Crystal & Symmetry & Case & Method & Result \\
\hline
Y4GaInN6 & C2/m & - & hybrid DFT (HSE06) & calculated lowest direct bandgap 2.463 eV \\
LaCdGeI & R$\bar{3}$m & using the LaZnGeI cell parameters & r2SCAN+D3(BJ) & calculated lowest direct bandgap 0.968 eV \\
BaBi2Al2O7 & R32 & -3% uniaxial strain along [0001] & DFT (PBEsol) & calculated lowest direct bandgap 3.261 eV \\
C$_4$H$_{10}$F$_4$PbS$_2$ & P2$_1$/c & - & HSE06+D3 & calculated lowest direct bandgap 3.880 eV \\
LiCdCl$_3$ (lithium cadmium chloride) & C2/m & - & optB88-vdW & calculated lowest direct bandgap 3.133 eV \\
Sn4SiS4Se6 & P3m1 & - & HSE06+D3 & calculated lowest direct bandgap 1.458 eV; hole eff. mass (directional harmonic avg.) 0.520 m0 \\
CaSbTe$_3$ & R$\bar{3}$ & - & HSE06+D3(BJ) & calculated lowest direct bandgap 1.668 eV \\
Cs$_4$Ag$_2$PAs & Amm2 & (100) biaxial strain, ε = -1.6% & revPBE0 & calculated lowest direct bandgap 2.382 eV \\
TlVF$_8$ (thallium vanadium fluoride) & Amm2 & uniaxial strain ∥ [001]: -1% & GW (G₀W₀@r2SCAN) & calculated lowest direct bandgap 4.916 eV \\
Mg$_2$Zn$_2$S$_3$Se & R$\bar{3}$m & - & DFT (r2SCAN) & calculated lowest direct bandgap 1.208 eV \\
YZrNO$_2$ & I2$_1$2$_1$2$_1$ & under an applied pressure of 4 GPa & DD-PBE0 & calculated lowest direct bandgap 4.054 eV \\
Be$_2$Cd$_3$SSe$_4$ & I$\bar{4}$m2 & using the Be$_2$Zn$_3$SSe$_4$ cell parameters & DFT (r2SCAN) & calculated lowest direct bandgap 1.867 eV \\